First-principles data

* orthorhombic Bi2TeO6(010) grown on tetragonal ZnAl2Se4(100), coincidence cell 2: r2SCAN+rVV10 work of separation 1.28 J/m², shortest distance across 1.76 Å, interface dipole -0.317 eV
* cubic Ge(100) grown on tetragonal GeO2(100): r2SCAN+rVV10 work of separation 1.04 J/m², shortest distance across 1.88 Å, interface dipole -1.70 eV
* C2/m TaTe2(20-1) on Fm-3m TaN(100): r2SCAN+rVV10 work of separation 1.39 J/m², shortest distance across 2.83 Å, contact potential 1.83 eV
* cubic BeSe(110) grown on rhombohedral Sb2Te3(0001): r2SCAN+rVV10 work of separation 0.235 J/m², shortest distance across 3.68 Å, interface dipole 0.0544 eV
* cubic PbSe(111) grown on hexagonal AcCl3(10-10): r2SCAN+rVV10 work of separation 0.370 J/m², shortest distance across 3.27 Å, interface dipole -0.952 eV
* rhombohedral Sb2Te2Se(0001) grown on orthorhombic Sr2SnS4(100): r2SCAN+rVV10 work of separation 0.278 J/m², shortest distance across 3.25 Å, interface dipole 0.257 eV
* Pm-3m PrHg(100) on Fm-3m BaF2(111), fit 3: r2SCAN+rVV10 (remark: this method failed a lab check: work of separation) work of separation 0.764 J/m²
* I4/mmm Cs2HgO2(001) on I-42d CuGaS2(110), fit 2: r2SCAN+rVV10 work of separation 0.179 J/m², shortest distance across 3.53 Å, interface dipole -0.989 eV
* rhombohedral KPrS2(10-14) grown on cubic ZnTe(110), coincidence cell 2: r2SCAN+rVV10 work of separation 0.412 J/m², shortest distance across 2.38 Å, interface dipole -1.21 eV
* F-43m ZnTe(100) on Fm-3m HgF2(100): r2SCAN+rVV10 work of separation 1.89 J/m², shortest distance across 1.91 Å, interface dipole -1.02 eV
* rhombohedral RbSmS2(0001) grown on trigonal MgI2(0001): r2SCAN+rVV10 work of separation 0.149 J/m², shortest distance across 3.85 Å, interface dipole -0.511 eV
* Pm-3m YPd3(100) on Im-3m W(100): r2SCAN+rVV10 work of separation 4.49 J/m², shortest distance across 2.46 Å, contact potential 0.336 eV